Within PBE, W$_{2}$CuAl$_{5}$ [P4/mmm, #123] ((110)-plane biaxial strain: -0.8%) (remark: doubtful) is found to have an out-of-plane strain normal to (110) of 0.264 %.

Within PBE, W$_{2}$Al [P4$_{2}$/mnm, #136] ((110)-plane biaxial strain: -0.5%) is found to have an out-of-plane strain normal to (110) of 0.358 %.

Within PBE, L10 IrMn ((110)-plane biaxial strain: +2.4%) is found to have an out-of-plane strain normal to (110) of -1.685 %.

Within PBE, Al$_{2}$NP [P$\bar{4}$m2, #115] ((110)-plane biaxial strain: +0.8%) is found to have an out-of-plane strain normal to (110) of -0.724 %.

Within r2SCAN, Ge$_{2}$Si [I$\bar{4}$m2, #119] ((110)-plane biaxial strain: -2%) is found to have an out-of-plane strain normal to (110) of 1.402 %.

KLaSn$_{2}$O$_{6}$ [P4/mmm, #123] ((110)-plane biaxial strain: -1%) was studied in PBE, where its out-of-plane strain normal to (110) equals 0.713 %.

Within PBEsol, CuZrWO6 [P42nm] (+2% biaxial strain in the (110) plane) is found to have an out-of-plane strain normal to (110) of -1.866 %.

Within PBE, BaCaTi$_{2}$O$_{6}$ [P4/mmm, #123] ((110)-plane biaxial strain: -0.8%) is found to have an out-of-plane strain normal to (110) of 0.490 %.

Within r2SCAN, PbSrTa2O6 [P4/mmm] (-0.75% biaxial strain in the (110) plane) is found to have an out-of-plane strain normal to (110) of 0.870 %.

Within PBE, YSc$_{2}$InN$_{4}$ [I$\bar{4}$m2, #119] ((110)-plane biaxial strain: +2.4%) is found to have an out-of-plane strain normal to (110) of -1.188 %.

Within PBEsol, La$_{6}$CdInC$_{2}$ [P4/mmm, #123] ((110)-plane biaxial strain: +2.4%) is found to have an out-of-plane strain normal to (110) of -1.814 %.

PrNi$_{2}$B$_{2}$C [I4/mmm, #139] ((110)-plane biaxial strain: +2.4%) was studied in PBEsol, where its out-of-plane strain normal to (110) equals -1.619 %.

Within PBE, Cs$_{2}$PbSnBr$_{6}$ [P4/mmm, #123] ((110)-plane biaxial strain: +1.2%) is found to have an out-of-plane strain normal to (110) of -1.098 %.

Within PBEsol, InGa$_{2}$P$_{3}$ [I$\bar{4}$m2, #119] ((110)-plane biaxial strain: +1.5%) is found to have an out-of-plane strain normal to (110) of -1.489 %.

anatase-type ZrO2 [I41/amd] (-2% biaxial strain in the (110) plane) was studied in PBEsol, where its out-of-plane strain normal to (110) equals 2.563 %.

Within r2SCAN, RuIrO$_{4}$ [P$\bar{4}$2$_{1}$m, #113] ((110)-plane biaxial strain: -1.5%) is found to have an out-of-plane strain normal to (110) of 0.791 %.

I-gold monobromide ((110)-plane biaxial strain: -1%) was studied in PBE+D3(BJ), where its out-of-plane strain normal to (110) equals 1.906 %.

Mg$_{7}$V [I4/mmm, #139] ((110)-plane biaxial strain: -2.4%) was studied in PBE, where its out-of-plane strain normal to (110) equals 2.965 %.

Within PBE, Sr2MnCoO6 [P4/mmm] (-1.5% biaxial strain in the (110) plane) is found to have an out-of-plane strain normal to (110) of 0.975 %.

Within PBE, tetragonal YOCl [P4/nmm] (+3% biaxial strain in the (110) plane) is found to have an out-of-plane strain normal to (110) of -1.608 %.

Within PBEsol, SrPbRu$_{2}$O$_{6}$ [I$\bar{4}$2m, #121] ((110)-plane biaxial strain: -1%) is found to have an out-of-plane strain normal to (110) of 0.951 %.

Within PBEsol, Al₂Au₂Pr [P4/nmm] ((110) plane strained biaxially by +0.75%) is found to have an out-of-plane strain normal to (110) of -1.037 %.

Within PBEsol, vanadium dioxide(R) ((110)-plane biaxial strain: +1.2%) is found to have an out-of-plane strain normal to (110) of -0.446 %.

Within PBE, CdZn$_{4}$S$_{5}$ [I$\bar{4}$m2, #119] ((110)-plane biaxial strain: +1%) is found to have an out-of-plane strain normal to (110) of -1.230 %.

HfZr$_{3}$O$_{8}$ [I$\bar{4}$2m, #121] ((110)-plane biaxial strain: -1.6%) was studied in PBE, where its out-of-plane strain normal to (110) equals 1.269 %.

YScInN3 [I4mm] (+3% biaxial strain in the (110) plane) was studied in PBE, where its out-of-plane strain normal to (110) equals -2.073 %.

Sr2ZrSnO6 [P4/m] (-0.5% biaxial strain in the (110) plane) was studied in PBEsol, where its out-of-plane strain normal to (110) equals 0.296 %.

Within PBEsol, K$_{2}$HF [P4/mmm, #123] ((110)-plane biaxial strain: +2%) is found to have an out-of-plane strain normal to (110) of -0.819 %.

ZrAl3-type Pd$_{3}$Tl [I4/mmm, #139] ((110)-plane biaxial strain: +0.5%) was studied in PBEsol, where its out-of-plane strain normal to (110) equals -0.581 %.

t-hafnium dioxide ((110)-plane biaxial strain: +1%) was studied in PBEsol, where its out-of-plane strain normal to (110) equals -0.404 %.

In$_{3}$GaTe$_{4}$ [I422, #97] ((110)-plane biaxial strain: -3%) was studied in r2SCAN, where its out-of-plane strain normal to (110) equals 1.925 %.

Within PBEsol, In$_{2}$GaAl$_{3}$P$_{6}$ [P$\bar{4}$m2, #115] ((110)-plane biaxial strain: -2%) is found to have an out-of-plane strain normal to (110) of 2.036 %.